Computed values

[PET-MAD-S 1.6 (machine-learned potential)] Cd4ZnS4Se [R3m]: lowest optical phonon at the zone centre (negative if imaginary) = 27.50 cm⁻¹
[EAM (force field)] Ta3Mo4 [R-3m, No. 166]: lowest optical phonon at the zone centre (negative if imaginary) = 111.3 cm⁻¹